Simulation summary

compound	system	theory	remark	result
non-crystalline SiO₂ with 4.1 surface OH groups per square nanometer	reaction [C2H3O2]* + Ta(NMe2)5 → NMe2* + [C2H3O2]Ta(NMe2)4 (Ta(NMe2)5 = pentakis(dimethylamido)tantalum) at a full inhibitor layer of acetic acid (bound by AcOH + OH* → C2H3O2* + H2O; 3.4 per nm²), 1.45 nm² cell	ωB97M-V//r²SCAN+rVV10	not checked against measurements; one patch of a glass that a learned potential made; the slab has a lower form	energy of the adsorbed products relative to the separated reactants -1.70 eV; reaction energy from the separated reactants to the separated products -0.82 eV
bare (110) face of tungsten	reaction Mo(CO)6 → Mo(CO)6* (between the inhibitors) at a full inhibitor layer of isopropanol (bound by iPrOH → C3H7O* + ½ H2; 4.0 per nm²), less one molecule per cell,, 1.48 nm² cell	r²SCAN+rVV10	not checked against measurements; the inhibitors move aside, over an unknown barrier	energy of the adsorbed products relative to the separated reactants -4.49 eV
clean Si(001)-(2×1) apart from the reaction site	reaction BH2* → BH* + H* (decomposition of an adsorbed fragment; the group's H moves to a surface Si atom that is three or more bonds from its site, and its B atom bonds to a surface Ge atom that is bonded to its site) at the two atoms of one dimer (Ge-BH2 and Ge-H), 2.36 nm² cell	r²SCAN+rVV10	not checked against measurements; a state with two lone dangling bonds may have a lower, spin-polarized form; the surface rearranged as it relaxed	energy of reaction 0.19 eV
elementary step AlH₂(CH₃)* → AlH₂* + CH₃* on NiAl(110) with mixed Al/Ni termination	-	rev-vdW-DF2	this method puts whole depositions too far uphill	reaction energy E_rxn, non-interacting separate adsorbates 0.72 eV
reaction SiCl* → Cl* + Si* on Si-terminated ZrSi2(021) (axes c < a < b)	-	r²SCAN+rVV10//rev-vdW-DF2	not checked against measurements	reaction energy E_rxn, non-interacting separate adsorbates -0.43 eV
the reaction NH3* → NH2* + H* on Mo(110) precovered with 2.3 (Cp) per nm²	1.75 nm² cell	r²SCAN+rVV10//rev-vdW-DF2	not checked against measurements	reaction energy E_rxn, non-interacting separate adsorbates -1.11 eV
organosilicate glass (SiCOH) with CH2 as a quarter of its bridges (modelled as Si32C16O48H32)	reaction Si-C + HCl → Si-Cl + H-C of one molecule with one Si-C bond, at one 1.86 Å bond picked as typical, with the attacked Si bonded to 2 O and 2 C, and the leaving C to 2 H and 2 Si at angles of 107°, 110° and 115° to the bond	r²SCAN on r²SCAN+rVV10 geometries	the same calculation in r2SCAN+rVV10 missed its lab check on reaction energies; the glass is a bond-switching model	E(product) − E(empty glass) − E(free molecule) 0.53 eV
bare (0001) face of ruthenium	reaction Ru(tmm)(CO)3 → Ru(tmm)(CO)2* + CO* (Ru(tmm)(CO)3 = tricarbonyl(trimethylenemethane)ruthenium) at a full inhibitor layer of thiophene (bound by thiophene → C4H4S*; 2.5 per nm²), less one molecule per cell,, 1.57 nm² cell	rev-vdW-DF2//r²SCAN+rVV10	not checked against measurements; the inhibitors move aside, over an unknown barrier	energy of the adsorbed products relative to the separated reactants -1.90 eV
amorphous Si₃N₄, surface groups: 4.3 NH₂/nm² + 4.3 NH/nm²	reaction [CHO2]* + Ru(tmm)(CO)3 → [CHO2]Ru(tmm)(CO)2* + CO (Ru(tmm)(CO)3 = tricarbonyl(trimethylenemethane)ruthenium) at a full inhibitor layer of HCOOH (bound by HCOOH + NH2* → CHO2* + NH3; 4.3 per nm²), 1.16 nm² cell	rev-vdW-DF2//r²SCAN+rVV10	not checked against measurements; its edge-sharing tetrahedra may be unusually reactive; one patch of a glass that a learned potential made; the slab has a lower form	energy of the adsorbed products relative to the separated reactants 0.79 eV; reaction energy from the separated reactants to the separated products 1.00 eV
OH-covered Cu₂O(100) (5.6 bridging OH per nm²), a model for native Cu oxide	reaction O-H* + HfCl4 → O-HfCl3* + HCl at a full inhibitor layer of butylphosphonic acid (bound by BuPO3H2 + OH* → PC4H10O3* + H2O; 5.6 per nm²), less one molecule per cell,, 1.43 nm² cell	rev-vdW-DF2//r²SCAN+rVV10	not checked against measurements; the reference layer relaxed to a lower form	reaction energy from the separated reactants to the separated products 0.39 eV
H-covered (0001) surface of GaN	reaction Al(CH3)3(g) + H* → Al(CH3)2* + CH4(g) (exchange with a surface group; the molecule's C atom bonds to the surface group's H atom, and the rest of the molecule stays on the surface) at a surface Ga atom, H on three top atoms in four, 1.05 nm² cell	HSE06-D3(BJ)//r²SCAN+rVV10	not checked against measurements; other bonds change too	reaction energy from separated reactants to separated products -1.82 eV; reaction energy to the adsorbed product state, referenced to the separated reactants, before desorption -1.96 eV; E_des of the gaseous product 0.14 eV
acac(ads) + NH₃(ads) → Hacac(ads) + NH₂(ads) on Rh(211)	Hacac: acetylacetone (enol), acac: acetylacetonate	RPBE//rev-vdW-DF2	not checked against measurements	reaction energy E_rxn, non-interacting separate adsorbates -0.02 eV
the reaction Pt(cod)* → Pt(cyclo[CH2CH2CHCHCH2CHCHCH])* + H* on Si-terminated PtSi(011) (axes b < a < c)	cod: 1,5-cyclooctadiene	rev-vdW-DF2	this method puts whole depositions too far uphill	reaction energy E_rxn, non-interacting separate adsorbates -0.63 eV
non-crystalline Al₂O₃ with 7.2 surface OH groups per square nanometer	reaction [C2H5O]* + MoO2Cl2 → Cl* + [C2H5O]MoO2Cl at a full inhibitor layer of ethanol (bound by EtOH + OH* → C2H5O* + H2O; 5.4 per nm²), 1.11 nm² cell	ωB97M-V//r²SCAN+rVV10	not checked against measurements; one patch of a glass that a learned potential made; the separated products may be too high; the slab has a lower form	reaction energy from the separated reactants to the separated products -0.07 eV
otherwise clean AlN(10-10)	reaction Cl* + H* → HCl(g) (recombinative desorption) at two bonded surface atoms (Al-Cl and N-H), 1.23 nm² cell	rev-vdW-DF2//r²SCAN+rVV10	not checked against measurements	reaction energy ΔEr to the isolated products 3.25 eV
Al–Cl scission (Al(N(CH₃)₂)Cl₂* → Al(N(CH₃)₂)Cl* + Cl*) on the Al termination of γ-TiAl(110)	-	optB88-vdW//rev-vdW-DF2	this method puts whole depositions too far uphill	reaction energy E_rxn, non-interacting separate adsorbates 0.24 eV
the reaction CH3OH* → CH3* + OH* on Ir(111)	-	rev-vdW-DF2	not checked against measurements	reaction energy E_rxn, non-interacting separate adsorbates -0.03 eV
the reaction Al(CH3)F* → AlF* + CH3* on Al-terminated Al3Ti(110)	-	r²SCAN+rVV10//rev-vdW-DF2	this method puts whole depositions too far uphill	reaction energy E_rxn, non-interacting separate adsorbates 0.76 eV
amorphous SiBCN with 8% H (modelled as Si28B24N54C8H10)	reaction Si-N + HF → Si-F + H-N of one molecule with one Si-N bond, at one 1.78 Å bond picked as typical, with the attacked Si bonded to 4 N, and the leaving N to 3 Si at angles of 111° and 122° to the bond	rev-vdW-DF2 on r²SCAN+rVV10 geometries	the same calculation in r2SCAN+rVV10 missed its lab check on reaction energies; the glass is a bond-switching model; this glass's gap and easiest reactions may be those of defects	E(product) − E(empty glass) − E(free molecule) -0.52 eV
SiClI₂_ads → SiI₂_ads + Cl_ads on silicon-terminated Mo₃Si(110)	-	RPBE//rev-vdW-DF2	not checked against measurements	reaction energy E_rxn, non-interacting separate adsorbates 0.39 eV
amorphous HfO2 with 6.7 OH per nm²	reaction [C4H9S]* + Hf(NMe2)4 → NMe2* + [C4H9S]Hf(NMe2)3 (Hf(NMe2)4 = tetrakis(dimethylamido)hafnium) at a full inhibitor layer of butanethiol (bound by BuSH + OH* → C4H9S* + H2O; 3.3 per nm²), less one molecule per cell,, 1.19 nm² cell	optB88-vdW//r²SCAN+rVV10	not checked against measurements; in the adsorbed product the ligand only bridges to the surface; one patch of a glass that a learned potential made	energy of the adsorbed products relative to the separated reactants -1.31 eV
N₂* → 2 N* on Al/Sc-terminated Al₃Sc(111)	-	rev-vdW-DF2	not checked against measurements	reaction energy E_rxn, non-interacting separate adsorbates -1.49 eV
bare Cu(111)	reaction RuO4 → RuO3* + O* at a full inhibitor layer of 1,2,4-triazole (bound by triazole → C2H2N3* + ½ H2; 5.4 per nm²), 1.48 nm² cell	rev-vdW-DF2//r²SCAN+rVV10	not checked against measurements; the inhibitors move aside, over an unknown barrier	energy of the adsorbed products relative to the separated reactants -0.61 eV
Ti(0001) + 5.1 Cl nm⁻² (terrace)	etch step *TiCl2 + *Cl → TiCl3(g) (the Ti is an adatom, and takes Cl from the terrace), 1.19 nm² cell	r²SCAN+rVV10	not checked against measurements; r2SCAN+rVV10's magnetism here may be an artefact; the open-shell product is less sure	overall reaction energy to the desorbed products 4.91 eV
bare TiN(100)	reaction [C4H10N]* + Ru(tmm)(CO)3 → [C4H10N]Ru(tmm)(CO)2* + CO (Ru(tmm)(CO)3 = tricarbonyl(trimethylenemethane)ruthenium) at a full inhibitor layer of butylamine (bound by BuNH2 → C4H10N* + ½ H2; 5.6 per nm²), less one molecule per cell,, 1.78 nm² cell	optB88-vdW//r²SCAN+rVV10	not checked against measurements; the separated products may be too high	reaction energy from the separated reactants to the separated products 1.40 eV
scission of HCHO* into CH₂* and O* on the (100) face of the δ phase of Ni₂Si terminated by Ni (axes b < a < c)	-	rev-vdW-DF2	not checked against measurements	reaction energy E_rxn, non-interacting separate adsorbates -0.51 eV
splitting of chemisorbed CH₂CHCHCH₂ into adsorbed CH₂CHCHCH and a hydrogen adatom on Si-terminated C54-type TiSi₂(111)	-	optB88-vdW//rev-vdW-DF2	not checked against measurements; the surface itself rearranges	reaction energy E_rxn, non-interacting separate adsorbates 0.07 eV
elementary step CH₃OH* → CH₃* + OH* on CoSi(100) with mixed Co/Si termination	-	r²SCAN+rVV10//rev-vdW-DF2	not checked against measurements; the energy of spin polarization is rev-vdW-DF2's; the slab's lower magnetic state isn't used	reaction energy E_rxn, non-interacting separate adsorbates -1.20 eV
otherwise clean Ge(001)-(2×1) with the first atom dimerised to one C atom	reaction Cl* + H* → HCl(g) (recombinative desorption) at neighbouring atoms of two dimers in one row (Ge-Cl and Ge-H), 2.56 nm² cell	rev-vdW-DF2//r²SCAN+rVV10	not checked against measurements; its electronic state is in doubt	reaction energy ΔEr to the isolated products 1.27 eV; reaction energy to the adsorbed products, before desorption 1.17 eV
SiH₂SiH₂* dissociation to 2 SiH₂* on the Si termination of NbSi₂(101̄2)	-	RPBE//rev-vdW-DF2	not checked against measurements; an adsorbate has partly split	reaction energy E_rxn, non-interacting separate adsorbates -0.11 eV
formation of Mo(NH)* and N(CH₃)₂* from Mo(N(CH₃)₂)(NH)* on the Mo/N-terminated (001) facet of β-phase Mo₂N	-	r²SCAN+rVV10//rev-vdW-DF2	this method puts whole depositions too far uphill; the program warned about an electronic state	reaction energy E_rxn, non-interacting separate adsorbates 1.24 eV
reaction Ta(HN(CH3)2)(N(CH3)2)3(NH)* → Ta(N(CH3)2)3(NH)* + HN(CH3)2* on N-terminated ε-TaN(10-11)	-	rev-vdW-DF2	this method puts whole depositions too far uphill	reaction energy E_rxn, non-interacting separate adsorbates -2.26 eV